Zr2Mo2C3Si (P63mc, hexagonal) (-1% uniaxial deformation along [0001]) was studied in r2SCAN, where its mean transverse strain equals 0.298 %.
AuCu2AsTe4 (P-42m, tetragonal) was studied in PW91, where its volume equals 29.1 Å³ per atom.
LaGaO3 (Imma, orthorhombic) (+1.5% equibiaxial strain in (010)) was studied in PBEsol, where its longest distance from La to its first shell of neighbours equals 2.502 Å and its strain normal to the (010) plane equals -1.329 %.
Within r2SCAN, Al4AsSb3 (Cmmm) (at 2 GPa) is found to have a lattice constant a of 6.891 Å, a lattice constant b of 13.79 Å, a lattice constant c of 3.417 Å, a density of 5.607 g/cm³, a mean distance to the nearest neighbour of 2.860 Å and a shortest distance from Al to its first shell of neighbours of 2.727 Å.